{"compound": "TiSSe", "space_group": "P-3m1", "system": "Cl dopant on a S site, 1 in every 8 substituted", "method": "rev-vdW-DF2", "substitutional energy [eV]": -0.55}
{"compound": "In3GaN4", "space_group": "Cm", "system": "Ge dopant on a Ga site, biaxially strained by +1.2% in the (001) plane ({10-11} in parent hexagonal indices), 1 out of 4 replaced", "method": "LDA", "remark": "doubtful: it includes the strain energy of another functional's geometry", "substitutional energy [eV]": 1.07}
{"compound": "TaNbCN", "space_group": "Imm2", "system": "(100) surface, 6.0 Å film", "method": "PBE", "average nearest-neighbour interatomic distance [Å]": 2.111, "film thickness (nucleus to nucleus) [Å]": 4.326, "shortest interatomic contact [Å]": 2.023}
{"compound": "WMo4", "space_group": "Fmmm", "system": "(010) surface plane, film thickness 8.9 Å", "method": "PBE", "remark": "doubtful: it includes the strain energy of another functional's geometry", "surface energy σ [J/m²]": 2.97}